Bi impurity at the Σ7 (321)[-111] symmetric tilt grain boundary of face-centered cubic Cu (areal solute density 1/0.96 nm⁻²) was studied in r²SCAN (remark: only its sign was checked against measurements), where its Rice-Wang embrittlement energy per solute atom, signed negative for embrittlers and positive for cohesion enhancers, solute at its lowest-energy site on either fracture surface equals -2.03 eV and its areal change in separation energy caused by the solute, for the most favorable site on either fracture surface equals -0.34 J/m2.